Calculated properties

## tetragonal Cu1 O2 Sn1 (P4mm)
LDA results
formation energy: -0.92 eV/atom

## trigonal Al1 As1 Ga2 P2 (P3m1)
MACE-MPA-0 (machine-learned potential) results
formation energy: -0.46 eV/atom